DFT results

1. Ir2MgNa3O6 in C2/m, #12: r2SCAN shifted to the HSE06 gap refractive index at 589 nm 2.27